NiMn in R3̄m, #166; PBE (remark: doubtful); total magnetic moment per atom: 0.53 μ_B/atom